Simulation summary

Formula  Space group  Method  Remark  Result
monolayer α-In2Se3 (tetrahedral In down) on RuAl(110)  -  r2SCAN+rVV10  the sheet didn't stay whole  W_ad (unrelaxed) 2.96 J/m2; equilibrium interlayer distance d_eq 2.13 Å; WF of the contact 4.83 eV; shift of the vacuum level caused by the 2D overlayer 0.310 eV
calcium squarate  I4_1/amd, tetragonal  an optimally tuned hybrid  -  theoretical band gap 7.6 eV
CrB (111)/Ga2Se3 (010) Schottky contact  -  r2SCAN+rVV10 with HSE06 band edges  this method failed a lab check: a barrier's change between two metals on one substrate  Schottky barrier height for electrons 0.695 eV; Schottky barrier height for holes 1.36 eV
SrIn2O4 (100)/InGaO3 (0001)  -  r2SCAN+rVV10 with HSE06 band edges  -  valence band offset ΔE_v (positive if lower in InGaO3) -0.0392 eV; conduction band offset ΔE_c (positive if lower in InGaO3) 0.152 eV
In0.8125Ga0.1875As0.4375P0.5625/In0.6875Ga0.3125As0.5P0.5 interface on a (001) InP substrate  -  HSE06 with spin–orbit coupling  -  conduction band offset ΔE_c (positive if lower in In0.8125Ga0.1875As0.4375P0.5625) 0.00303 eV; valence band offset ΔE_v (positive if lower in In0.6875Ga0.3125As0.5P0.5) -0.0460 eV; theoretical band gap of In0.8125Ga0.1875As0.4375P0.5625 0.988 eV; theoretical band gap of In0.6875Ga0.3125As0.5P0.5 0.945 eV
P-6m2 GaSe(0001) on P63mc ZnS(0001)A [4H polytype]  -  r2SCAN+rVV10 with HSE06 band edges  -  valence band offset ΔE_v (positive if lower in ZnS) 1.48 eV; conduction band offset ΔE_c (positive if lower in ZnS) -0.181 eV
P-6m2 WC(10-10) on Fm-3m Co2FeSi(100)  -  r2SCAN+rVV10  -  work of separation (WoS) 5.95 J/m2; minimum distance across the interface d_min 2.03 Å; ΔΦ (WC relative to Co2FeSi) 1.34 eV
SnSe2 (0001)/LaNbO4 (22-1)  -  r2SCAN+rVV10 with HSE06 band edges  -  valence band offset ΔE_v (positive if lower in LaNbO4) 1.20 eV; conduction band offset ΔE_c (positive if lower in LaNbO4) -2.79 eV
Sb3Ru on amorphous HfO2  -  r2SCAN with HSE06 band edges  a learned potential made the glass; doubtful  Schottky barrier height for holes 3.03 eV
NbAs (101) on Ti2AlN (0001)  -  r2SCAN+rVV10  -  work of separation (WoS) 3.99 J/m2; minimum distance across the interface d_min 2.36 Å; ΔΦ (NbAs relative to Ti2AlN) -0.438 eV
YB6 (110)/BiFeO3 (11-20) Schottky contact  -  r2SCAN+rVV10 with HSE06 band edges  this method failed a lab check: a barrier's change between two metals on one substrate  Schottky barrier height for electrons 1.49 eV; Schottky barrier height for holes 1.89 eV
Mn2Co3Si  P-3m1, trigonal  r2SCAN  -  atomic volume 11 Å³/atom
Fm-3m RbCl(110) on P21/c Pb2O3(100)  -  r2SCAN+rVV10 with HSE06 band edges  -  valence band offset ΔE_v (positive if lower in Pb2O3) -1.35 eV; conduction band offset ΔE_c (positive if lower in Pb2O3) 2.96 eV
Au (100) on SmSF (001)  -  r2SCAN+rVV10  this method failed a lab check: work of separation  work of separation (WoS) 0.889 J/m2
Zn2Sn2AsP3  C2, monoclinic  r2SCAN  -  D_calc 4.79 g/cm^3; E_compound − E_competing phases 3 meV/atom; E_coh 3.08 eV atom⁻¹
Ga0.5In0.5P/In0.125Al0.125Ga0.75As0.125P0.875 interface on a (001) GaAs substrate  -  HSE06 with spin–orbit coupling  -  conduction band offset ΔE_c (positive if lower in Ga0.5In0.5P) -0.00916 eV; valence band offset ΔE_v (positive if lower in In0.125Al0.125Ga0.75As0.125P0.875) -0.114 eV; theoretical band gap of Ga0.5In0.5P 1.94 eV; theoretical band gap of In0.125Al0.125Ga0.75As0.125P0.875 1.82 eV